TS1 of SiH(GeH<sub>3</sub>)(OH)-GeH<sub>3</sub> + H2O (Si–Ge scission, NH<sub>3</sub>-assisted, aqueous, SiGe cluster model), 3 further explicit waters, etchant at 1 mol/L, associative path; at this point: Si-O forms and H transfer
functional: B3LYP-D4/C-PCM
length of the Si–Ge bond to the leaving group: 2.528 Å
magnitude of the imaginary vibrational frequency: 724 1/cm
length of the forming Si–O bond: 1.891 Å
forming bond–leaving group bond angle: 176 °

first intermediate for cleavage by aqueous F⁻ of the Si–Ge bond joining Si(GeH<sub>3</sub>)(OH)F to GeH<sub>3</sub> in a SiGe cluster model, 3 further explicit waters, etchant at 1 mol/L, associative path; at this point: adduct
functional: B3LYP-D4/C-PCM
length of the Si–Ge bond to the leaving group: 2.404 Å